First-principles data

Au₂CaO₄ in I4₁/a, S substituting for O (S_O), 1 out of 16 / DD-RSH-CAM / theoretical widest DOS gap near the Fermi level EF 3.657 eV / theoretical electronic gap between occupied and empty levels 3.657 eV